DFT results

Crystal; Symmetry; System; Functional; Remark; Axial ⁹¹Zr hyperfine coupling b (A∥ = a + 2b) [MHz]
baddeleyite (zirconia); -; Ir replacing Zr (Ir_{Zr}), charge -2, spin 1/2, about C1 symmetry, nucleus: Zr with 7 O at 2.05 to 2.34 Å, 3.63 Å from the atom with the most spin; DD-PBE0 on HSE06 geometries; "hardly checked against measurements for such a metal; this charge is never the stable one; the isotropic part lacks core polarization"; -1.44
HfZrO4; Pc; Si on Hf's site next to W on Hf's site, polar orthorhombic phase, Hf and Zr in alternate (001) planes, charge -1, spin 3/2, about C1 symmetry, nucleus: Zr with 7 O at 2.05 to 2.28 Å, 3.42 Å from the atom with the most spin; PBEsol on HSE06 geometries; "hardly checked against measurements for such a metal; the isotropic part lacks core polarization"; -0.32
ZrSiO4; I41/amd; F on O's site next to a vacancy of O, charge -2, spin 1/2, about Cs symmetry, nucleus: Zr with 7 O at 2.23 to 2.79 Å and 1 Si at 2.52 Å, with the most spin; DD-PBE0 on HSE06 geometries; "hardly checked against measurements for such a metal; the orbital term is left out, and may be large; the isotropic part lacks core polarization"; 16.8
alpha-quartz silica; -; Zr–Sn defect pair (Zr_{Si}–Sn_{Si}), charge +1, spin 1/2, about C1 symmetry, nucleus: Zr with 6 O at 1.89 to 2.74 Å, part of the defect, 2.33 Å from the atom with the most spin; r2SCAN on HSE06 geometries; "the isotropic part lacks core polarization; in a test radical the isotropic part was over 25% off the all-electron value"; 0.23
o-hafnium oxide; Pca21; Zr–La defect pair (Zr_{Hf}–La_{Hf}), charge 0, spin 1/2, about C1 symmetry, nucleus: Zr with 7 O at 1.98 to 2.31 Å, part of the defect, 3.69 Å from the atom with the most spin; PBEsol on HSE06 geometries; "a lower, rearranged state exists; the electron may be partly the host's own; the isotropic part lacks core polarization"; -0.03